Formula & Space group & Case & Theory & Remark & Surface energy [J/m2] \\
\hline
Sc$_{2}$CS & P6$_{3}$/mmc & (11$\bar{2}$0) slab, slab thickness = 8.5 Å & N12 & doubtful: it includes the strain energy of another functional's geometry & 1.67 \\
Al$_{2}$In$_{3}$PSb$_{4}$ & Cm & (010) slab, slab thickness = 8.8 Å & DFT (PBEsol) & - & 0.48 \\
Zn$_{2}$Ca$_{2}$Sr & Cmmm & (100) slab, slab thickness = 4.4 Å & rev-vdW-DF2 & - & 0.64 \\
AuPtCa$_{2}$ & P2$_{1}$/m & (100) slab, slab thickness = 10.8 Å & DFT (PBEsol) & - & 0.61 \\
BaZn2AsSb & P4/nmm & (100) surface, 9.7 Å film & mBEEF & doubtful: it includes the strain energy of another functional's geometry & 0.45 \\
Zr$_{3}$Y & P6$_{3}$/mmc & (0001) slab, slab thickness = 5.2 Å & vdW-DF2 & doubtful: it includes the strain energy of another functional's geometry & 1.20 \\
SrMg2F6 & P-31m & (11-20) surface, 5.2 Å film & DFT (r2SCAN) & doubtful: it includes the strain energy of another functional's geometry & 0.70 \\
TiZr$_{2}$Si$_{2}$ & P4/mbm & (100) slab, slab thickness = 3.4 Å & GAM & doubtful: it includes the strain energy of another functional's geometry & 2.85 \\
Pb2FeTaO6 & I4/m & (100) surface, 5.6 Å film & hybrid DFT (HSE06) & not the ground state & 0.35 \\
VCr & Cmmm & (010) surface, 6.2 Å film & DFT (PBEsol) & - & 3.18 \\
Ba$_{2}$SH$_{2}$ & P$\bar{3}$m1 & (10$\bar{1}$1) slab, slab thickness = 10.2 Å & DFT (PBEsol) & - & 0.71 \\
BaPd2InAl & P4/nmm & (100) surface, 4.6 Å film & PET-OMAD-S (machine-learned potential) & - & 0.68 \\
MnMgGe & P4/nmm & (100) slab, slab thickness = 9.6 Å & DFT-LDA & doubtful: it includes the strain energy of another functional's geometry & 1.68 \\
CdSn3Se4 & P4/mmm & (110) surface, 5.9 Å film & DFT (r2SCAN) & - & 0.13 \\
Mg3YCu3 & P63/m & (0001) surface, 8.7 Å film & PET-MAD-S 1.6 (machine-learned potential) & - & 1.05 \\
Cu$_{4}$Ru$_{2}$La$_{3}$ & C2/m & (001) slab, slab thickness = 8.0 Å & hybrid DFT (HSE06) & doubtful: it includes the strain energy of another functional's geometry & 0.93 \\